An O atom (bonded to 1 In, 1 Ga and 1 Zn; 3.39 Å from the defect) at interstitial H (charge -1; as a hydroxyl; nearest metals Ga at 2.4 Å, In at 2.4 Å, Ga at 2.5 Å, Zn at 2.6 Å and Ga at 2.7 Å) in amorphous In-Ga-Zn oxide (In:Ga:Zn = 1:4:1) was studied in r²SCAN (remark: not checked against measurements; a learned potential made the glass; metals trap two of the electrons, and in HSE06 such forms are almost never as stable as charge +1; without the cell's charged background, about 0.2 eV higher per unit of positive charge; with the core hole its sign may differ), where its O 1s binding energy shift without final-state effects, relative to the O average in the defect-free film equals -0.15 eV and its O 1s BE shift (initial state only, same atom, defective minus pristine) equals -0.30 eV.
The C-vacancy pair (C_{N}–V_{Al}) in 2H-AlN (net spin moment: 1 μB for charge +3, 0 μB for charge +2) was studied in HSE (remark: it has rearranged away from the named sites; the same atoms are lower as another defect; an unsure charge correction; such values missed their lab check), where its free-to-bound emission linewidth at 0 K (electron capture in charge state +3) equals 0.60 eV.
an isolated Zn adatom at the A-type step (square microfacet) of Rh(111) was studied in transition-state theory on PBEsol (remark: the same calculation in r2SCAN+rVV10 missed its lab check on barriers), where its single-path rate of terrace migration by hopping at 25 °C equals 2.4e+10 s⁻¹ and its single-path rate of terrace migration by hopping at 100 °C equals 5.9e+10 s⁻¹.
Within r2SCAN+rVV10, the band of the twist of SiH2 bonded to two O (one mode per cell) at the reacting site after the step O-SiH3* + H2O → O-SiH2(OH)* + H2 (earlier: SiH3(NiPr2) binds at O-H and loses NiPr2 as HNiPr2) on InGaZnO4 (amorphous, surface OH: 6.9 nm⁻²) (1.2 nm² surface cell) (remark: such values missed their lab check in r2SCAN+rVV10; one small patch, and a learned potential made the glass; the product may have lower forms) is found to have a harmonic frequency ω of 730 cm⁻¹ and a harmonic vibrational frequency upon H-to-D isotopic substitution of 542 cm⁻¹.